crystal & symmetry & method & magnetic anisotropy constant [MJ/m³] & magnetic anisotropy energy [meV per magnetic atom] & magnetic anisotropy field [T] & magnetic hardness parameter & bound on the energy product [kJ/m³] \\
\hline
La2Co5Ga4 & Fmmm & r²SCAN + SOC & 0.32 & 0.076 & 3.6 & 2.81 & 10 \\